Simulation summary

r2SCAN+U predicts that Mn2FeBr3Cl3 (Pmn21) has a volume of 24.4 Å³ per atom.
DFT-PBE predicts that SrAuOBr (R3m) has a theoretical density of 5.89 g cm⁻³ and a cohesive energy (E_coh) of 3.81 eV atom⁻¹.
r2SCAN+rVV10 gives LiScTe2 (R-3m) a computed band gap E_g of 0.78 eV.
DFT (r2SCAN) predicts that Na6CoO4 (P63mc) has a theoretical density of 3.04 g cm⁻³, an energy above the lowest-energy combination of other phases of 27 meV atom⁻¹ and a cohesive energy (E_coh) of 3.40 eV atom⁻¹.
DFT-PBE predicts that LiCrVCl6 (P-31c) has a volume of 19.9 Å³ per atom.
HSEsol predicts that LiAlTe2 (I-42d) has a computed lowest direct bandgap of 2.96 eV, a computed fundamental gap including spin–orbit effects of 2.71 eV, a theoretical density of 4.11 g cm⁻³ and an energy above the lowest-energy combination of other phases of -58 meV atom⁻¹.
DFT (r2SCAN) gives RbCo2F7 (P4/mbm) a theoretical density of 3.91 g cm⁻³, an energy above the lowest-energy combination of other phases of 30 meV atom⁻¹ and a cohesive energy (E_coh) of 3.99 eV atom⁻¹.
DFT (r2SCAN) predicts that CaIn2Te4 (I-4) has an E_f of -0.80 eV atom⁻¹.